Calculated properties

With r2SCAN, we obtain for AlMgPdPt in F4̄3m a DOS(EF) (with SOC) of 0.36 per eV per atom.
With r2SCAN, we obtain for Ni₃Pt₄Sb in I4/mmm a DOS(EF) (with SOC) of 0.84 per eV per atom.
With r2SCAN, we obtain for Ga₂LaPt₂ in P4/nmm a DOS(EF) (with SOC) of 0.63 per eV per atom.
Calculations on Au₈CaIn₃ in R3m with r2SCAN yield a DOS(EF) (with SOC) of 0.47 per eV per atom.
Calculations on Li₂NpO₆Rh in P2₁/c with r2SCAN yield a DOS(EF) (with SOC) of 0.17 per eV per atom.
Calculations on Hg2RuF6 in C2/m with r2SCAN+rVV10 yield a DOS(EF) (with SOC) of 0.20 per eV per atom.
Calculations on Au₂InLa₅ in I4/mcm with r2SCAN yield a DOS(EF) (with SOC) of 0.96 per eV per atom.
With r2SCAN, we obtain for In₃Pt₂Sr in Cmcm a DOS(EF) (with SOC) of 0.35 per eV per atom.